{"compound": "amorphous multicomponent oxide with In, Ga and Zn cations in a mole ratio of 3:1:1", "system": "O atom (bonded to 2 In and 1 Ga; 2.15 Å from the defect) at interstitial H (charge -1; as H on metal; nearest metals In at 1.8 Å, In at 1.9 Å, In at 3.1 Å, In at 3.3 Å and Ga at 3.4 Å)", "method": "r2SCAN", "remark": "not checked against measurements; a learned potential made the glass; usually not the lowest form at this charge; without the cell's charged background, about 0.2 eV higher per unit of positive charge; with the core hole its sign may differ", "ΔE_B(O 1s, initial state) with respect to the pristine-film O average [eV]": -0.13, "defect-induced initial-state shift in the O 1s binding energy of the same atom [eV]": -0.35}
{"compound": "SnF3–OSn(OH)3 + H2O (aqueous Sn–O cleavage, SnO2 cluster model)", "system": "hydrolytic cleavage in neat water with 3 additional explicit waters", "method": "r2SCAN-D4/SMD//B3LYP-D4", "remark": "this method missed its lab check; the metal has fewer neighbors than in many solids, so may react far more easily than its film; the metal may hold too few waters; ωB97M-V's barriers on metals are below measured ones; forms with a further bridge, which can be much lower, were left out", "free energy of activation ΔG_act (25 °C, max. rise from reactants or any prior minimum) [kJ/mol]": 67.0, "log10 of the Eyring rate constant per bond (s⁻¹) in pure water at 25 °C": 1.0}
{"compound": "hexagonal GaN", "system": "complex of a Ca-for-Ga substitution and a P-for-N substitution, charge state +1", "method": "r2SCAN", "remark": "such values missed their lab check, which had only other elements", "defect-induced change in the 2p binding energy of one gallium atom 2.4 Å from the center of the defect (initial-state model, relative to the perfect crystal) [eV]": 1.29, "initial-state chemical shift of the Ga 2p binding energy with respect to the defect-free host, averaged over 2 atoms located 2.5 Å from the center of the defect [eV]": 0.72, "defect-induced change in the 2p binding energy of one gallium atom 3.5 Å from the center of the defect (initial-state model, relative to the perfect crystal) [eV]": 0.16, "initial-state chemical shift of the Ga 2p binding energy with respect to the defect-free host, averaged over 2 atoms located 4.1 Å from the center of the defect [eV]": 0.56, "defect-induced change in the 2p binding energy of one gallium atom 5.3 Å from the center of the defect (initial-state model, relative to the perfect crystal) [eV]": 1.35}
{"compound": "amorphous In-Ga oxide (In:Ga = 1:1)", "system": "In atom (neighbours O at 2.08, 2.08, 2.13, 2.19 and 2.23 Å; nearest metal Ga at 3.00 Å; 2.73 Å from the defect) at interstitial H (charge +1; as a hydroxyl; nearest metals Ga at 2.3 Å, Ga at 2.5 Å, In at 2.7 Å, In at 2.8 Å and Ga at 3.3 Å)", "method": "LAK on r2SCAN geometries", "remark": "such values missed their lab check, which had only other elements; a learned potential made the glass; includes a lasting rearrangement of the glass", "¹¹⁵In quadrupolar coupling constant C_Q [MHz]": -216, "EFG asymmetry parameter η": 0.74}